| Compound | Space group | Case | Method | Remark | Result |
|---|---|---|---|---|---|
| BaSrZnAs2 | Cmc2_1 | neutral antisite strontium on the barium sublattice (Sr_Ba), 30-atom cell, from the pure elements | r²SCAN | - | formation enthalpy 0.14 eV |
| GdCuO3(100) surface | Pnma | 12.5 Å film | r²SCAN | - | IP 5.82 eV |
| SnSi3C2Ge2 | C2 | neutral vacancy on the tin sublattice (V_Sn), 32-atom cell, from the pure elements | LDA | doubtful: it includes the strain energy of another functional's geometry | formation enthalpy 2.44 eV |
| IrPTe | Pca2_1 | selenium dopant on a phosphorus site (Se_P), 1 in 8 | r²SCAN | - | substitution energy 1.25 eV |
| MgAgCuIn(110) surface | F-43m | 6.9 Å film | HSE06 | - | computed energy gap 0.00 eV |
| Ta3Fe | Pm-3n | - | HSE06 | - | cell volume per atom 16.0 Å^3/atom |
| ZrRh6Al | P4/mmm | - | PET-OMAD-S (machine-learned potential) | - | cell volume per atom 14.2 Å^3/atom |
| K2TiWN4 | I-4 | neutral vacancy on the potassium sublattice (V_K) (site 1 of 2), 40-atom cell, from the pure elements | PET-OMat-S (machine-learned potential) | - | formation enthalpy 1.92 eV |